First-principles data

According to r²SCAN-D4/SMD//B3LYP-D4 with no outer waters, the reduction [SbOF3(OH)2]²⁻ + 2 H⁺ + 2 e⁻ = [SbF3(OH)2]²⁻ + H2O in aqueous solution (remark: the same calculation in ωB97M-V/SMD missed its lab check; the method's mean absolute error on like measurements is 0.26 V) has an E° vs SHE of 0.39 V. At the ωB97M-V/SMD//B3LYP-D4 with no outer waters and a literature proton hydration energy level, the one-electron reduction of aqueous [MoO2Cl2(OH)(H2O)]⁻ to [MoOCl2(OH)3]²⁻ (remark: this method missed its lab check; the method's mean absolute error on like measurements is 0.49 V) shows an E° vs SHE of -0.18 V. According to ωB97M-V/SMD//B3LYP-D4 with 12 explicit outer waters, the aqueous half-reaction [VOF2(OH)(H2O)]⁻ + H2O + H⁺ + e⁻ → [VF2(OH)2(H2O)2]⁻ (remark: the method's mean absolute error on like measurements is 0.19 V) has an E° vs SHE of 0.46 V. At the ωB97M-V/SMD//B3LYP-D4 with no outer waters level, the aqueous half-reaction [WOF5(OH)]²⁻ + H⁺ + e⁻ ⇌ [WOF5]²⁻ + H2O (remark: this method missed its lab check; the method's mean absolute error on like measurements is 0.49 V) shows an E° vs SHE of 0.43 V. At the ωB97M-V/SMD//B3LYP-D4 with 12 explicit outer waters level, the aqueous half-reaction [Co(C5H7O2)(H2O)4]²⁺ + e⁻ ⇌ [Co(C5H7O2)(H2O)4]⁺ (ligand, in any protonation state: acetylacetonate) (remark: the method's mean absolute error on like measurements is 0.19 V) shows an E° vs SHE of 1.23 V. At the DLPNO-CCSD(T)/CBS//B3LYP-D4 plus ωB97M-V/SMD solvation with no outer waters level, the aqueous half-reaction [SbF4(OH)2]⁻ + 2 H⁺ + 2 e⁻ ⇌ [SbF4(H2O)]⁻ + H2O (remark: the same calculation in ωB97M-V/SMD missed its lab check; the method's mean absolute error on like measurements is 0.29 V) shows an E° vs SHE of 0.38 V. At the PBE0-D3(BJ)/SMD//B3LYP-D4 with 12 explicit outer waters level, the aqueous half-reaction [Cu(C8H4O4)(H2O)4] + e⁻ ⇌ [Cu(C8H4O4)(H2O)2]⁻ + 2 H2O (ligand, in any protonation state: phthalate) (remark: the method's mean absolute error on like measurements is 0.19 V) shows an E° vs SHE of 0.18 V. According to r²SCAN-D4/SMD//B3LYP-D4 with 12 explicit outer waters, the aqueous half-reaction [VO3F]²⁻ + H2O + H⁺ + e⁻ ⇌ [VOF(OH)3]²⁻ (remark: the method's mean absolute error on like measurements is 0.30 V) has an E° vs SHE of -0.04 V. According to PBE0-D3(BJ)/SMD//B3LYP-D4 with 12 explicit outer waters, the reduction [Ni(NH3)2(H2O)4]³⁺ + e⁻ = [Ni(NH3)2(H2O)4]²⁺ in aqueous solution (remark: the method's mean absolute error on like measurements is 0.19 V) has an E° vs SHE of 2.28 V. At the DLPNO-CCSD(T)/CBS//B3LYP-D4 plus ωB97M-V/SMD solvation with no outer waters level, the aqueous half-reaction [TeOF3(OH)2]⁻ + 2 H⁺ + 2 e⁻ ⇌ [TeF3(OH)2]⁻ + H2O (remark: the same calculation in ωB97M-V/SMD missed its lab check; the method's mean absolute error on like measurements is 0.29 V) shows an E° vs SHE of 1.09 V. According to LC-ωPBE-D3(BJ)/SMD//B3LYP-D4 with no outer waters, the aqueous reduction reaction [GeF(OH)5]²⁻ + 2 H⁺ + 2 e⁻ ⟶ [GeOF(OH)]²⁻ + 3 H2O (remark: the same calculation in ωB97M-V/SMD missed its lab check; the method's mean absolute error on like measurements is 0.44 V) has an E° vs SHE of -0.46 V. According to LC-ωPBE-D3(BJ)/SMD//B3LYP-D4 with no outer waters, the half-reaction [GeF2(OH)2(H2O)2](aq) + 2 H⁺(aq) + 2 e⁻ ⇌ [GeF2(H2O)](aq) + 3 H2O (remark: the same calculation in ωB97M-V/SMD missed its lab check; the method's mean absolute error on like measurements is 0.44 V) has an E° vs SHE of -0.02 V.